Computed values

r2SCAN+SOC predicts that C6H16Cl2N4O10 [P21/c] has an electronic band gap at the r2SCAN+SOC level of 4.03 eV.
r2SCAN+SOC predicts that C10H10ClN3O2S [Cc] has an electronic band gap at the r2SCAN+SOC level of 4.02 eV.
r2SCAN+SOC gives B2LiO6P [C2/c] an electronic band gap at the r2SCAN+SOC level of 7.65 eV.
r2SCAN+SOC predicts that C8H20AuF6N4P [C2/m] has an electronic band gap at the r2SCAN+SOC level of 3.67 eV.